Simulation summary

Within r2SCAN+rVV10, Mg4CsSbAs2 (P4/mmm) is found to have a V_zz(Cs) of 0.12 ×10²¹ V/m², an asymmetry parameter of the electric field gradient at Cs of 0.00, a size of the Cs NMR quadrupolar coupling C_Q of 0.0099 MHz, a maximum cesium nuclear quadrupole resonance (NQR) frequency of 0.0021 MHz, a V_zz(Mg) of -2.01 ×10²¹ V/m² and an asymmetry parameter of the electric field gradient at Mg of 0.25.

PbCa2Cl6 (P-31m) was studied in r2SCAN+rVV10, where its V_zz(Cl) equals 5.70 ×10²¹ V/m², its asymmetry parameter of the electric field gradient at Cl equals 0.86, its size of the Cl NMR quadrupolar coupling C_Q equals 11.3 MHz and its maximum chlorine nuclear quadrupole resonance (NQR) frequency equals 6.29 MHz.

ReBa2O3N (Cmcm) was studied in r2SCAN, where its V_zz(Ba) equals -1.46 ×10²¹ V/m², its asymmetry parameter of the electric field gradient at Ba equals 0.79, its size of the Ba NMR quadrupolar coupling C_Q equals 8.33 MHz, its maximum barium nuclear quadrupole resonance (NQR) frequency equals 4.58 MHz, its V_zz(Re) equals -9.16 ×10²¹ V/m² and its asymmetry parameter of the electric field gradient at Re equals 0.95.

Within r2SCAN, AgCu2GeSe4 (I-42m) is found to have a V_zz(Ag) of 3.93 ×10²¹ V/m², an asymmetry parameter of the electric field gradient at Ag of 0.00, a V_zz(Cu) of -0.43 ×10²¹ V/m², an asymmetry parameter of the electric field gradient at Cu of 0.00, a size of the Cu NMR quadrupolar coupling C_Q of 2.29 MHz and a maximum copper nuclear quadrupole resonance (NQR) frequency of 1.14 MHz.

Within r2SCAN, Mg3CuSn (Pmma) is found to have a V_zz(Cu) of 0.74 ×10²¹ V/m², an asymmetry parameter of the electric field gradient at Cu of 0.00, a size of the Cu NMR quadrupolar coupling C_Q of 3.95 MHz, a maximum copper nuclear quadrupole resonance (NQR) frequency of 1.98 MHz, a V_zz(Sn) of 8.41 ×10²¹ V/m² and an asymmetry parameter of the electric field gradient at Sn of 0.30.

V8MoRu2 (C2/m) was studied in r2SCAN, where its V_zz(Mo) equals 4.18 ×10²¹ V/m², its asymmetry parameter of the electric field gradient at Mo equals 0.13, its size of the Mo NMR quadrupolar coupling C_Q equals 2.23 MHz, its maximum molybdenum nuclear quadrupole resonance (NQR) frequency equals 0.666 MHz, its V_zz(Ru) equals -2.37 ×10²¹ V/m² and its asymmetry parameter of the electric field gradient at Ru equals 0.01.

Within r2SCAN+U, VTl2RbF6 (P21/c) is found to have a V_zz(V) of -9.25 ×10²¹ V/m², an asymmetry parameter of the electric field gradient at V of 0.06, a size of the V NMR quadrupolar coupling C_Q of 11.6 MHz and a maximum vanadium nuclear quadrupole resonance (NQR) frequency of 2.49 MHz.

Within r2SCAN, FeCrN2 (I-42d) is found to have a V_zz(Fe) of 1.08 ×10²¹ V/m², an asymmetry parameter of the electric field gradient at Fe of 0.00, a V_zz(Cr) of -1.10 ×10²¹ V/m², an asymmetry parameter of the electric field gradient at Cr of 0.00, a size of the Cr NMR quadrupolar coupling C_Q of 4.00 MHz and a maximum chromium nuclear quadrupole resonance (NQR) frequency of 2.00 MHz.

Ag2PbSnBr6 (R-3) was studied in r2SCAN+rVV10, where its V_zz(Br) equals 13.5 ×10²¹ V/m², its asymmetry parameter of the electric field gradient at Br equals 0.28, its size of the Br NMR quadrupolar coupling C_Q equals 101 MHz and its maximum bromine nuclear quadrupole resonance (NQR) frequency equals 51.2 MHz.

Within r2SCAN+rVV10, SrAgScTe3 (Cmcm) is found to have a V_zz(Sc) of 1.32 ×10²¹ V/m², an asymmetry parameter of the electric field gradient at Sc of 0.53, a size of the Sc NMR quadrupolar coupling C_Q of 7.01 MHz and a maximum scandium nuclear quadrupole resonance (NQR) frequency of 1.46 MHz.

Within r2SCAN+U, NpLaF6 (Amm2) is found to have a V_zz(La) of 2.34 ×10²¹ V/m², an asymmetry parameter of the electric field gradient at La of 0.74, a size of the La NMR quadrupolar coupling C_Q of 11.7 MHz and a maximum lanthanum nuclear quadrupole resonance (NQR) frequency of 2.35 MHz.

Al2RhSr (Cmcm) was studied in r2SCAN, where its V_zz(Sr) equals -8.01 ×10²¹ V/m², its asymmetry parameter of the electric field gradient at Sr equals 0.65, its size of the Sr NMR quadrupolar coupling C_Q equals 59.1 MHz, its maximum strontium nuclear quadrupole resonance (NQR) frequency equals 9.50 MHz, its V_zz(Rh) equals 7.59 ×10²¹ V/m² and its asymmetry parameter of the electric field gradient at Rh equals 0.01.

Within r2SCAN, Pd6ScY (P4/mmm) is found to have a V_zz(Y) of 0.09 ×10²¹ V/m², an asymmetry parameter of the electric field gradient at Y of 0.00, a V_zz(Sc) of -0.14 ×10²¹ V/m², an asymmetry parameter of the electric field gradient at Sc of 0.00, a size of the Sc NMR quadrupolar coupling C_Q of 0.735 MHz and a maximum scandium nuclear quadrupole resonance (NQR) frequency of 0.157 MHz.

Within r2SCAN+rVV10, K2SiAs2 (Ibam) is found to have a V_zz(K) of 2.01 ×10²¹ V/m², an asymmetry parameter of the electric field gradient at K of 0.59, a size of the K NMR quadrupolar coupling C_Q of 2.94 MHz, a maximum potassium nuclear quadrupole resonance (NQR) frequency of 1.55 MHz, a V_zz(Si) of 0.28 ×10²¹ V/m² and an asymmetry parameter of the electric field gradient at Si of 0.31.

Mg30CuYO32 (P4/mmm) was studied in r2SCAN, where its V_zz(Y) equals 1.57 ×10²¹ V/m², its asymmetry parameter of the electric field gradient at Y equals 0.00, its V_zz(Cu) equals -0.111 ×10²¹ V/m², its asymmetry parameter of the electric field gradient at Cu equals 0.00, its size of the Cu NMR quadrupolar coupling C_Q equals 0.591 MHz and its maximum copper nuclear quadrupole resonance (NQR) frequency equals 0.296 MHz.

Within r2SCAN, CaAg4Au4 (I4/mmm) is found to have a V_zz(Ca) of -2.42 ×10²¹ V/m², an asymmetry parameter of the electric field gradient at Ca of 0.00, a size of the Ca NMR quadrupolar coupling C_Q of 2.39 MHz, a maximum calcium nuclear quadrupole resonance (NQR) frequency of 0.511 MHz, a V_zz(Ag) of 5.72 ×10²¹ V/m² and an asymmetry parameter of the electric field gradient at Ag of 0.27.

Within r2SCAN, PdAg2Tl2O6 (C2/m) is found to have a V_zz(Tl) of 24.3 ×10²¹ V/m², an asymmetry parameter of the electric field gradient at Tl of 0.43, a V_zz(Ag) of -18.1 ×10²¹ V/m² and an asymmetry parameter of the electric field gradient at Ag of 0.22.

SrSb6S8I4 (P-1) was studied in r2SCAN+rVV10, where its V_zz(Sr) equals -6.94 ×10²¹ V/m², its asymmetry parameter of the electric field gradient at Sr equals 0.15, its size of the Sr NMR quadrupolar coupling C_Q equals 51.2 MHz and its maximum strontium nuclear quadrupole resonance (NQR) frequency equals 8.51 MHz.

Within r2SCAN+U, Cu3SnO4 (I-42m) is found to have a V_zz(Sn) of 7.03 ×10²¹ V/m², an asymmetry parameter of the electric field gradient at Sn of 0.00, a V_zz(O) of 5.48 ×10²¹ V/m², an asymmetry parameter of the electric field gradient at O of 0.53, a size of the O NMR quadrupolar coupling C_Q of 3.39 MHz and a maximum oxygen nuclear quadrupole resonance (NQR) frequency of 0.969 MHz.

PdNi5 (Pmmn) was studied in r2SCAN, where its V_zz(Pd) equals -0.71 ×10²¹ V/m², its asymmetry parameter of the electric field gradient at Pd equals 0.79, its size of the Pd NMR quadrupolar coupling C_Q equals 11.3 MHz and its maximum palladium nuclear quadrupole resonance (NQR) frequency equals 3.09 MHz.

NaGdGeO4 (Pnma) was studied in r2SCAN, where its V_zz(Na) equals 1.18 ×10²¹ V/m², its asymmetry parameter of the electric field gradient at Na equals 0.27, its size of the Na NMR quadrupolar coupling C_Q equals 2.96 MHz, its maximum sodium nuclear quadrupole resonance (NQR) frequency equals 1.50 MHz, its V_zz(Gd) equals 16.1 ×10²¹ V/m² and its asymmetry parameter of the electric field gradient at Gd equals 0.41.

CoLa5Si2 (Pbam) was studied in r2SCAN, where its V_zz(Co) equals 13.6 ×10²¹ V/m², its asymmetry parameter of the electric field gradient at Co equals 0.10, its size of the Co NMR quadrupolar coupling C_Q equals 138 MHz, its maximum cobalt nuclear quadrupole resonance (NQR) frequency equals 29.6 MHz, its V_zz(Si) equals 1.21 ×10²¹ V/m² and its asymmetry parameter of the electric field gradient at Si equals 0.70.

orthorhombic potassium cadmium fluoride (Pnma) was studied in r2SCAN, where its V_zz(K) equals -1.11 ×10²¹ V/m², its asymmetry parameter of the electric field gradient at K equals 0.38, its size of the K NMR quadrupolar coupling C_Q equals 1.62 MHz, its maximum potassium nuclear quadrupole resonance (NQR) frequency equals 0.831 MHz, its V_zz(Cd) equals 0.60 ×10²¹ V/m² and its asymmetry parameter of the electric field gradient at Cd equals 0.99.

PbCd2Cs4Ge (Amm2) was studied in r2SCAN, where its V_zz(Cd) equals -24.4 ×10²¹ V/m², its asymmetry parameter of the electric field gradient at Cd equals 0.33, its V_zz(Pb) equals -14.7 ×10²¹ V/m², its asymmetry parameter of the electric field gradient at Pb equals 0.68, its V_zz(Ge) equals 2.90 ×10²¹ V/m² and its asymmetry parameter of the electric field gradient at Ge equals 0.19.